Computed values

Formula, System, Method, Remark, ¹⁷O quadrupolar coupling constant C_Q [MHz], Electric field gradient asymmetry parameter
low-density a-InGaZnO₄ model with ρ = 5.53 g·cm⁻³, "O atom (bonded to 2 In, 1 Ga and 1 Zn; 2.68 Å from the defect) at an O vacancy holding two H (charge +2; as one H on metal and a hydroxyl; the missing O was bonded to 2 In and 2 Zn; nearest metals In at 1.9 Å, In at 2.1 Å, Zn at 2.4 Å, Zn at 3.1 Å and Ga at 3.6 Å)", r²SCAN, such values missed their lab check; a learned potential made the glass, -3.01, 0.63